## Pt5Se3S (space group P1, #1)
GFN1-xTB (tight binding) results
density of states within about 0.4 eV of the Fermi energy: 0.376 states/eV per atom

## In3Al3N5As (space group Cm, #8)
DFT-r2SCAN results
computed energy band gap: 0.00 eV

## Li2H4O2BrI (space group Pmm2, #25), nitrogen substitutional on oxygen (site 1 of 2), 1 in 8
DFT-PBEsol results
a-axis lattice constant: 4.188 Å
cell length b: 6.071 Å
unit-cell parameter c: 5.409 Å
average nearest-neighbor distance at the 2-coordinate dopant site: 1.046 Å
relative variation of the volume per atom: 0.496 %

## V3Rh2 (space group I4/mmm)
DFT-r2SCAN results
formation energy: -0.30 eV per atom

## fcc Rh, substitutional silicon atom, 1 in 27
v2-sregTM results
density of states within about 0.4 eV of the Fermi energy: 1.317 states/eV per atom

## Mg8SiSn3, (111) surface slab, about 12 Å thick, with Cd for the outermost Mg
DFT-r2SCAN results
computed min. direct gap: 0.158 eV

## Na3Ca3AlSb4 (space group P63mc, #186), neutral hydrogen in an interstitial position, 44-atom cell
DFT-PBEsol results
remark: doubtful
net spin magnetisation per cell: 0.449 μ_B
maximum local spin moment: 0.020 μ_B

## NiCu3 (space group C2/m), neutral O interstitial, 32-atom cell, Ni-rich
DFT-HSE06 results
remark: doubtful: it includes the strain energy of another functional's geometry
E_f: 0.54 eV